Calculated properties

r²SCAN+rVV10 on rescaled rev-vdW-DF2 geometries gives one rhodium atom incorporated in MnP-type RhSi at the silicon lattice site 4.2 Å below the (011) surface terminated by silicon (cell edges b₀ < a₀ < c₀) (remark: the same calculation in rev-vdW-DF2 missed its lab check on pure metals) a substitutional formation energy E_form (Rh supplied by solid rhodium, Si removed to solid silicon) of 3.55 eV.
r²SCAN+rVV10 predicts that layered hexagonal ZnO, held flat, with Zr substituted on 2.08% of cation sites and 2.08% of cation sites left vacant for charge compensation (0 GPa, Zn46ZrO48 quasirandom supercell, single configuration) has a cell volume per cation of 22.53 Å^3 and a c/a ratio of 1.302.
DD-PBE0 on HSE06 geometries predicts that a tungsten substitutional on gallium in alpha-gallium mononitride (charge +1, spin 1, about C3v symmetry, nucleus: W with 4 N at 1.98 to 2.03 Å, part of the defect and with the most spin) (remark: transition-metal guests' couplings missed their lab check; much of the isotropic part may be the PAW potential's error; the PAW potential made test molecules' isotropic parts too large; the orbital term is left out, and may be large; the isotropic part lacks core polarization) has a ¹⁸³W isotropic hyperfine coupling constant of -134 MHz.
RPBE//rev-vdW-DF2 gives the decomposition of surface-bound CF3C(O)O to surface-bound CF2C(O)O and fluorine adatom on Rh(100) (remark: not checked against measurements) a reaction energy relative to isolated adsorbed species, without coadsorbate interactions of 0.41 eV.
r²SCAN on HSE06 geometries gives an osmium substitutional on magnesium in cubic MgO (magnesium monoxide) (Fm-3m, #225) (charge +2, spin 1, about D4h symmetry, nucleus: Os with 6 O at 1.98 to 2.05 Å, part of the defect and with the most spin) (remark: transition-metal guests' couplings missed their lab check; the orbital term is left out, and may be large; the isotropic part lacks core polarization; in a test radical the isotropic part was over 25% off the all-electron value) an axial part b of the ¹⁸⁹Os hyperfine interaction (A∥ = a_iso + 2b) of 38.3 MHz.
HSE predicts that a molybdenum substitutional on aluminum in w-aluminium nitride (net magnetization 0 μB (q = +3), 1 μB (q = +2)) (remark: such barriers missed their lab check, and real ones can be far lower) has a ΔEb for hole capture, q = +2 (classical, from potential energy curves along the configuration coordinate) of 0.02 eV and a nonradiative hole capture barrier in the Marcus approximation, charge state +2 before capture of 0.02 eV.
HSE06 (relaxed in HSE06) predicts that an H-occupied O vacancy in amorphous In-Ta oxide with In:Ta = 5:1 (mean over sites, EF = Ec, versus ½O2 and ½H2) (remark: a learned potential made the glass; not checked against measurements; single trapped electrons weren't searched, and may be lower in hybrids; at some sites another trap is over 1 eV lower) has an E_f (q = -1) of 4.54 eV.
RPBE//rev-vdW-DF2 gives the reaction Zr(CH3CH(CH2)CH3)Cl3* → ZrCl3* + CH3CH(CH2)CH3* on Al-terminated D023-ZrAl3(110) (remark: this method puts whole depositions too far uphill) a reaction energy relative to isolated adsorbed species, without coadsorbate interactions of 0.06 eV.
r²SCAN+rVV10 gives the reaction PH2* + H* → PH* + H2(g) (elimination from an adsorbed fragment; the group's H leaves with the other site's H) at two bonded surface atoms (Ge-PH2 and Ge-H) on silicon (110) passivated with hydrogen except at the sites involved (cell area 1.25 nm²) a zero-point correction to the reaction barrier of -0.12 eV.
LAK on r²SCAN geometries gives an H atom (neighbours In at 1.83 Å (which has 5 O), In at 2.10 Å (5 O); nearest O at 2.49 and 2.59 Å) at an O vacancy holding two H (charge 0; as two H on metals; the missing O was bonded to 1 In and 2 Ga; nearest metals Ga at 1.8 Å, In at 2.2 Å, Ga at 2.4 Å, Ga at 3.4 Å and Ga at 3.8 Å) in amorphous InGaZnO_x (In/Ga/Zn molar ratio 2/3/1) (remark: such values missed their lab check, which had only other elements; a learned potential made the glass) a ²H QCC (C_Q) of 0.039 MHz and an electric-field-gradient (EFG) asymmetry η of 0.65.
r²SCAN ΔSCF on r²SCAN+rVV10 geometries predicts that a Si atom (bonded to H and 3 C) of intact adsorbed SiHMe3 on fluorinated (-111) surface of monoclinic HfO2 with 18.3 F atoms per nm² (surface concentration Γ = 0.76 nm⁻²) (remark: its lab check passed, but had no case like this; the surface is metastable, as it has a lower form; a bond of the surface opens) has a Si 2p3/2 binding energy (referenced to the vacuum level of the adsorbate-free surface, calibrated to one measured line) of 106.40 eV.
LC-ωPBE-D3(BJ)/SMD//B3LYP-D4 predicts that the aqueous cleavage of the Si-Si bond of SiH(OSiH3)2-SiH3 (a cluster model of silicon's native oxide) by HF2⁻ with NH4⁺ (1 M pre-complexed etchant, +3 explicit H2O, associative route) (remark: this method missed its lab check) has a ΔG of the reactant complex vs. separated reactants (25 °C) of 34.7 kJ mol⁻¹, a relative Gibbs free energy of TS1 (Si-F bond forming and 2 H transfers, 25 °C, separated reactants set to zero) of 54.7 kJ mol⁻¹, a G(adduct intermediate) − G(separated reactants) at 25 °C of 36.0 kJ mol⁻¹, a relative Gibbs energy of TS2 at 25 °C (Si-Si bond cleavage and 2 H transfers, separated reactants = 0) of 87.8 kJ mol⁻¹ and a G_rel of the product complex (25 °C, reference: infinitely separated reactants) of -100.4 kJ mol⁻¹.
HSE06 on r²SCAN geometries gives a Ga atom (bonded to 4 O; 3.92 Å from the defect) at an O vacancy holding two H (charge 0; as two H on metals; the missing O was bonded to 3 Ga; nearest metals Ga at 1.7 Å, Ga at 1.9 Å, Ga at 2.0 Å, Ga at 3.2 Å and Zn at 3.2 Å) in amorphous Ga-Zn-O with Ga:Zn = 5:1 (remark: such values missed their lab check; a learned potential made the glass; includes a lasting rearrangement of the glass) a C_Q(⁷¹Ga) of -7.4 MHz.
ωB97M-V/SMD//B3LYP-D4 gives the aqueous cleavage of the Si-N bond of Si(NH2)2(OH)-NHSiH3 (a cluster model of silicon nitride) by water (6 further explicit waters, in pure water, associative path) (remark: this method missed its lab check; in ωB97M-V/SMD it lies below a neighboring minimum, so is no barrier from that side) a ΔG‡(TS1) vs. separated reactants (Si–O formation, 25 °C) of 47.4 kJ mol⁻¹, a Gibbs energy ΔG of transition state 2 (transfer of hydrogen) relative to the infinitely separated reactants at 25 °C of 49.0 kJ mol⁻¹, a Gibbs energy ΔG of transition state 3 (involving 2 hydrogen transfers) at 25 °C referenced to the reactants at infinite separation of 45.2 kJ mol⁻¹, a Gibbs free energy of TS5 (H transfer) relative to the separated reactants at 25 °C of 21.0 kJ mol⁻¹ and a Gibbs energy ΔG of transition state 6 (silicon–nitrogen bond cleavage) at 25 °C referenced to the reactants at infinite separation of 7.1 kJ mol⁻¹.
r²SCAN+rVV10 on r²SCAN geometries predicts that one impact of a neutral 25 eV N atom on clean Si(100) surface with the p(2×2) buckled-dimer reconstruction (perpendicular impact, aimed 1.79 Å laterally from a surface Si at the very top and 0.84 Å from a deeper Si 1.4 Å beneath the top, 0 K slab, at the instant of greatest force on the projectile) (remark: not checked against measurements; one trajectory, not a mean) has a potential energy referenced to the undisturbed surface and a distant projectile of 6.58 eV.
RPBE at r²SCAN's lattice gives N on P's site next to a vacancy of P in zinc-blende GaP (F-43m) (charge +1, C1 symmetry, local vibrational mode: the highest of 3, mainly a stretch of Ga-N) a harmonic vibrational frequency (64-site supercell, single k-point) of 541 cm⁻¹.
r²SCAN predicts that O_i defect in amorphous In-Ga-Zn oxide, cation ratio In:Ga:Zn = 10:1:1 (at a site where it rests at charge 0 as a peroxide ion, with O bonded to Ga at 1.86 Å, In at 2.40 Å, and O bonded to Zn at 2.19 Å, In at 2.20 Å, In at 2.22 Å) (remark: a learned potential made the glass; not checked against measurements, and a related check on crystals missed; a single hole may be bound too weakly; one site in one model; a lower form exists) has a (-1/-2) thermodynamic transition level below the conduction band edge of 0.47 eV and a (-1/-2) thermodynamic transition level above the valence band edge of 0.74 eV.
LDA predicts that Al,Ta-codoped polar orthorhombic HfO2 (Pca2₁) with 6.25% Al and 6.25% Ta on the cation sites (film constrained in plane to the (001) net of the polar phase, biaxially strained by 0%, own lowest-energy orientation, alloy modeled by one Hf28Al2Ta2O64 SQS) (remark: not checked against measurements) has a shortest lattice parameter of the pseudocubic cell of 4.941 Å, an intermediate pseudocubic lattice parameter of 4.976 Å and a largest of the three pseudocubic cell lengths of 5.178 Å.
HSE06 ΔSCF on r²SCAN geometries gives an In atom (neighbours O at 2.02, 2.12, 2.15, 2.17 and 2.20 Å; nearest metal In at 3.17 Å; 2.36 Å from the defect) at an O vacancy (charge +2; the missing O was bonded to 4 In; nearest metals In at 2.2 Å, In at 2.2 Å, In at 2.4 Å, In at 2.4 Å and In at 3.0 Å) in amorphous In-Zn-O with In:Zn = 5:1 (remark: not checked against measurements; a learned potential made the glass; without the cell's charged background, about 0.2 eV higher per unit of positive charge) an indium 3d core-level binding energy minus its mean value in the film without defects of -0.09 eV.
RPBE predicts that diffusion of the Si self-interstitial along the coincidence interface of B20 CoSi(001) with N-terminated TiN(111) (matched at 6:15 surface cells, rotated by 0°, TiN strained by 1.5% and -2.4%) (remark: the same calculation in r2SCAN missed its lab check; an idealized interface; the defect's lowest form includes an antisite, and might come apart; a path might leave an antisite behind; not relaxed in its magnetic state; the interface was relaxed in a higher electronic state) has a migration barrier along [010] of 1.91 eV, a minimum migration barrier over directions, relative to the bulk value of 0.81 eV and a migration barrier in the easiest direction minus the bulk's, plus the segregation energy of -4.57 eV.
DD-RSH-CAM predicts that an iridium substitutional on aluminum in tetragonal AlGaSb2 (P-4m2, #115) (atomically ordered alloy) has a shortest Ir–Sb separation, defect charge -2 of 2.54 Å and a displacement of Ir from the lattice site in charge state -2 of 0.18 Å.
HSE06 on r²SCAN geometries predicts that S_Ge at the 90° Shockley partial in cubic Ge (germanium) (Fd-3m, #227) (Burgers vector 1/6⟨112⟩, line along ⟨110⟩, glide plane (111), core structure: glide set, with the double-period reconstruction, one defect per 16.1 Å of line) (remark: the same calculation in r2SCAN missed its lab check in Si; an electronic state is unsure) has a segregation energy to the dislocation with EF at VBM + 0.04 eV, sign chosen so that positive means attraction of 0.86 eV and a segregation energy to the dislocation with EF at VBM + 0.61 eV, sign chosen so that positive means attraction of 1.62 eV.
r²SCAN+rVV10 on rescaled r²SCAN geometries gives interstitial F in WSi2 (I4/mmm) (under 1 bar of F2, if no compound forms) (remark: not checked against measurements) a log10 of the fluorine solubility (atoms per host atom) at 100 °C of -42.7, a log10 of the fluorine solubility (atoms per host atom) at 400 °C of -25.5 and a log10 of the fluorine solubility (atoms per host atom) at 800 °C of -17.4.
r²SCAN+rVV10 predicts that a slab model of the orthorhombic Pca21 ZrO2 (011) surface (free-standing, 8 cation layers) (polarized along c, with F⁻ and H⁺ adsorbed on the positive and negative surfaces respectively, each at a coverage of 1 per 38 Å²) (remark: not checked against measurements; the bare film is only metastable; sensitive to the arrangement of H) has an ionisation energy minus that of the adsorbate-free film (taken from the bulk valence band edge, mean of both sides) of 1.11 eV.
r²SCAN gives a Ga atom (bonded to 5 O; 3.38 Å from the defect) at interstitial H (charge -1; as a hydroxyl; nearest metals Ga at 2.3 Å, Ga at 2.7 Å, Ga at 2.7 Å, Ga at 2.7 Å and In at 2.8 Å) in amorphous In-Ga oxide (In:Ga = 1:5) (remark: such values missed their lab check; a learned potential made the glass; metals trap two of the electrons, and in HSE06 such forms are almost never as stable as charge +1; includes a lasting rearrangement of the glass) a C_Q(⁷¹Ga) of 12.9 MHz and an electric-field-gradient (EFG) asymmetry η of 0.84.
ωB97M-V/SMD//B3LYP-D4 predicts that transition state 2 in the aqueous-phase scission of the Si-Si bond of SiH2(SiH3)-SiH3, a cluster model of Si, by the OH⁻ anion (1 further explicit water, etchant at 1 mol/L, associative path; at this point: Si-Si breaks) has a Wiberg bond index of the Si–Si bond to the leaving group of 0.43, a partial charge on the central Si from IAO population analysis of 0.70 e and a net atomic charge of the leaving Si from IAO population analysis of -0.10 e.
r²SCAN+rVV10 predicts that a (0001)-cut slab of B4 (wurtzite, P63mc) ZnO with 10 cationic layers and vacuum on both sides (2×2 cell, adsorbates: OH⁻ (positive face) and H⁺ (negative face), coverage 2 per 36 Å² on each face) (remark: not checked against measurements) has a mean Bader charge of the cations in cation layer 1 from the face the polarization points toward of 1.29 e, a mean Bader charge of the cations in cation layer 2 from the face the polarization points toward of 1.27 e, a mean Bader charge of the cations in cation layer 3 from the face the polarization points toward of 1.27 e, a mean Bader charge of the cations in cation layer 4 from the face the polarization points toward of 1.27 e, a mean Bader charge of the cations in cation layer 5 from the face the polarization points toward of 1.27 e and a mean Bader charge of the cations in cation layer 6 from the face the polarization points toward of 1.27 e.
r²SCAN gives a Zn atom (bonded to 3 O; to 4 O without the defect; 2.38 Å from the defect) at an O vacancy holding one H (charge +1; as H on metal; the missing O was bonded to 2 In and 1 Zn; nearest metals In at 2.1 Å, Zn at 2.5 Å, Zn at 2.6 Å, In at 2.7 Å and Zn at 3.2 Å) in amorphous InGaZnO_x (In/Ga/Zn molar ratio 2/1/2) (remark: such values missed their lab check; a learned potential made the glass) a C_Q(⁶⁷Zn) of 54.5 MHz and an electric-field-gradient (EFG) asymmetry η of 0.23.
RPBE on r²SCAN geometries predicts that a potassium substitutional on molybdenum in tetragonal MoSi2 (moly disilicide) (I4/mmm, #139) (Δμi ≤ 0 and vacancy E_f ≥ 0 as the only bounds on the rich limits, no limits from other compounds) (remark: not checked against measurements; may not be converged with the cell's size) has a defect formation energy of dissolved K, Mo-rich chemical potentials, bulk K reference of 8.60 eV and a defect formation energy of dissolved K, Si-rich chemical potentials, bulk K reference of 7.22 eV.
harmonic transition-state theory on r²SCAN+rVV10//rev-vdW-DF2 gives SiH3N(CH3)2* dissociation to N(CH3)2* and SiH3* on the Si-terminated NbSi2(10-12) surface at a precoverage of 5.2 I nm⁻² (supercell area of 1.53 nm²) (remark: the same calculation in rev-vdW-DF2 missed its lab check on clean surfaces' barriers; an adsorbed state may be short-lived; the layer rearranges into a higher form than its reference, and a lower one may exist; may be too fast, as any rise to the separated fragments isn't counted; further bonds break past the saddle) a log10 of the forward rate coefficient in s⁻¹ at 200 °C of -4.6, a log10 of the forward rate coefficient in s⁻¹ at 300 °C of -1.8 and a log10 of the forward rate coefficient in s⁻¹ at 400 °C of 0.3.
r²SCAN gives Cu_In at the perfect screw dislocation in cubic InP (indium monophosphide) (F-43m, #216) (Burgers vector 1/2⟨110⟩, line along ⟨110⟩, core structure: glide set, reconstructed with a double period, one defect per 16.7 Å of line) a d_min(Cu–X) in bulk, X = any neighboring atom, charge state -2 of 2.31 Å and a Löwdin charge of Cu in the bulk, charge state -2 of 0.76 e.
r²SCAN+rVV10 gives I41/amd TiO2 (anatase) as a freestanding (101) slab 6 cation layers thick (p(2×1), clean surfaces, 1 substitutional Al at Ti sites with 1 F at O sites per 39 Å² cell, dopants in the middle of the film) (remark: not checked against measurements; the k-mesh can miss a band edge) a depth of the valence band maximum below the higher of the two surface vacuum levels of 7.75 eV, a lower of the two faces' vacuum levels minus the valence band edge energy of 7.65 eV, an electron affinity referenced to the higher of the slab's two vacuum levels of 5.09 eV, an electron affinity (E_vac − EC), lower-E_vac surface of 4.98 eV and a computed bandgap energy (counting any surface states) of 2.66 eV.